First-principles data

- Dy2O3 (space group Ia-3), interstitial Au: r2SCAN nearest-neighbor Au-O distance (charge state -1) 2.43 Å
- ordered Hf0.5Zr0.5O2 (space group P-1), Au_i, alloy with an ordered atomic arrangement: r2SCAN (remark: this charge state isn't settled) nearest-neighbor Au-O distance (charge state -2) 2.26 Å, nearest-neighbor Au-O distance (charge state -3) 2.32 Å
- rhombohedral BaTiO3 (space group R3m), Au on Ba's site: DD-RSH-CAM nearest-neighbor Au-O distance (charge state +3) 1.88 Å, displacement of Au from the lattice site in charge state +3 1.03 Å, nearest-neighbor Au-O distance (charge state +2) 2.04 Å, displacement of Au from the lattice site in charge state +2 0.97 Å, nearest-neighbor Au-O distance (charge state +1) 1.98 Å, displacement of Au from the lattice site in charge state +1 1.49 Å